DFT results

| formula | symmetry | case | theory | result |
|---|---|---|---|---|
| silica | C2, No. 5 | Sb(Si) center (site 4 of 4), 12.5% Sb-doped | DFT-PBEsol | unit-cell edge length a 7.829 angstrom; lattice parameter b 11.47 angstrom; cell length c 4.938 angstrom; average bond length at the dopant site (4 nearest neighbors) 1.982 angstrom; relative change in mean atomic volume 1.533 % |
| V₃Mo₃Sb₂ | R32, No. 155 | W(Mo) center, substituted fraction x = 1/12 | DFT-r2SCAN | unit-cell edge length a 7.067 angstrom; cell length c 8.635 angstrom; average bond length at the dopant site (14 nearest neighbors) 2.901 angstrom; relative change in mean atomic volume 0.047 % |
| Cu₂CdPbTe₄ | Fmm2, No. 42 | - | DFT-PBEsol | unit-cell edge length a 8.822 angstrom; lattice parameter b 8.831 angstrom; cell length c 12.48 angstrom; crystallographic density D_x 6.540 g/cm3; nearest-neighbor distance averaged over all atoms 2.635 angstrom; mean bond length at the Cd site for 4-fold coordination 2.811 angstrom |
| TiAuAl | - | (11-20) film, thickness ≈ 9 Å | DFT-PBEsol | unit-cell edge length a 5.681 angstrom; lattice parameter b 7.637 angstrom; nearest-neighbor distance averaged over all atoms 2.656 angstrom; distance between the outermost atomic planes 6.953 angstrom |
| Cu₂C₃S₃ | P-1, No. 2 | Pt(S) center (site 2 of 3), substituted fraction x = 1/12 | DFT-r2SCAN | unit-cell edge length a 3.765 angstrom; lattice parameter b 8.807 angstrom; cell length c 8.179 angstrom; avg. dopant–NN distance 2.015 angstrom; relative change in mean atomic volume -4.100 % |
| Pd₄In₃ | R-3, No. 148 | Pb(In) center, substituted fraction x = 1/12 | DFT-r2SCAN | unit-cell edge length a 12.29 angstrom; cell length c 5.591 angstrom; average bond length at the dopant site (14 nearest neighbors) 3.088 angstrom; relative change in mean atomic volume 1.374 % |
| Ti3TaAl2N2 | P3m1 | C substituting for N (next to 3 Ta and 3 Ti), 1 in 8 | DFT-r2SCAN | unit-cell edge length a 2.991 angstrom; cell length c 13.76 angstrom; average bond length at the dopant site (6 nearest neighbors) 2.124 angstrom; relative change in mean atomic volume 0.609 % |
| HfAgZn | I4mm, No. 107 | - | DFT-r2SCAN | unit-cell edge length a 3.097 angstrom; cell length c 10.92 angstrom; crystallographic density D_x 11.15 g/cm3; nearest-neighbor distance averaged over all atoms 2.759 angstrom; minimum interatomic distance 2.715 angstrom |
| LiC₂HO₂ | P-1, No. 2 | N(C) center (next to 1 H), substituted fraction x = 1/12 | DFT-PBEsol | unit-cell edge length a 3.270 angstrom; lattice parameter b 4.944 angstrom; cell length c 7.544 angstrom; avg. dopant–NN distance 1.026 angstrom; relative change in mean atomic volume 0.053 % |
| SrP | P-62m | Se substituting for P (site 1 of 2), 1 in 18 | DFT-r2SCAN | unit-cell edge length a 8.076 angstrom; cell length c 6.100 angstrom; avg. dopant–NN distance 2.786 angstrom; relative change in mean atomic volume 0.783 % |
| Ge₇C | Pmm2, No. 25 | P(Ge) center (site 2 of 5), 3.57% P-doped | DFT-r2SCAN | unit-cell edge length a 3.849 angstrom; lattice parameter b 7.643 angstrom; cell length c 5.344 angstrom; avg. dopant–NN distance 1.863 angstrom; relative change in mean atomic volume -0.488 % |
| Pd₄GeSi₃ | Pm, No. 6 | Ni(Si) center (site 3 of 3), substituted fraction x = 1/12 | DFT-r2SCAN | unit-cell edge length a 5.676 angstrom; lattice parameter b 3.320 angstrom; cell length c 6.338 angstrom; average bond length at the dopant site (8 nearest neighbors) 2.600 angstrom; relative change in mean atomic volume -1.180 % |
| TiMoMn₄ | F-43m, No. 216 | Ag(Ti) center, substituted fraction x = 1/4 | DFT-r2SCAN | unit-cell edge length a 6.646 angstrom; average bond length at the dopant site (16 nearest neighbors) 2.771 angstrom; relative change in mean atomic volume -0.035 % |
| InCrO₃ | R-3, No. 148 | - | DFT-HSE06 | unit-cell edge length a 5.223 angstrom; cell length c 14.12 angstrom; crystallographic density D_x 6.417 g/cm3; nearest-neighbor distance averaged over all atoms 2.019 angstrom; minimum interatomic distance 2.001 angstrom |
| TaIrGe | F-43m | Ru substituting for Ir, 1 in 8 | DFT-r2SCAN | unit-cell edge length a 5.980 angstrom; average bond length at the dopant site (8 nearest neighbors) 2.566 angstrom; relative change in mean atomic volume -0.167 % |
| Cd2HgZnSe4 | Amm2 | Al substituting for Cd, 1 in 8 | DFT-r2SCAN | unit-cell edge length a 4.255 angstrom; lattice parameter b 8.543 angstrom; cell length c 12.03 angstrom; average bond length at the dopant site (4 nearest neighbors) 2.438 angstrom; relative change in mean atomic volume -0.198 % |
| Mn₂CoAl | F-43m, No. 216 | Si(Co) center, substituted fraction x = 1/8 | DFT-r2SCAN | unit-cell edge length a 5.983 angstrom; average bond length at the dopant site (8 nearest neighbors) 2.681 angstrom; relative change in mean atomic volume 3.825 % |
| L10 VIr | - | W(V) center, substituted fraction x = 1/16 | DFT-r2SCAN | unit-cell edge length a 2.739 angstrom; cell length c 3.661 angstrom; average bond length at the dopant site (12 nearest neighbors) 2.704 angstrom; relative change in mean atomic volume 0.648 % |
| SrIr₂GaSn | P4/nmm, No. 129 | - | DFT-r2SCAN | unit-cell edge length a 4.416 angstrom; cell length c 10.60 angstrom |
| CrMoAs2 | Pmc21 | - | DFT-PBEsol | unit-cell edge length a 3.264 angstrom; lattice parameter b 6.238 angstrom; cell length c 5.784 angstrom; crystallographic density D_x 8.397 g/cm3; nearest-neighbor distance averaged over all atoms 2.435 angstrom; minimum interatomic distance 2.393 angstrom |
| Pb2CdSSe2 | I4mm | - | DFT-r2SCAN | unit-cell edge length a 4.247 angstrom; cell length c 17.70 angstrom |
| Sc₂Rh₄ZnGa | P4/mmm, No. 123 | - | DFT-r2SCAN | unit-cell edge length a 4.375 angstrom; cell length c 6.207 angstrom; crystallographic density D_x 8.897 g/cm3; nearest-neighbor distance averaged over all atoms 2.678 angstrom; mean bond length at the Ga site for 8-fold coordination 2.673 angstrom |
| AgSeF₅ | Cc, No. 9 | - | DFT-PBEsol | unit-cell edge length a 8.281 angstrom; lattice parameter b 6.611 angstrom; cell length c 8.602 angstrom |
| In5Ga2P6As | R3m | - | DFT-r2SCAN | unit-cell edge length a 4.104 angstrom; cell length c 70.67 angstrom |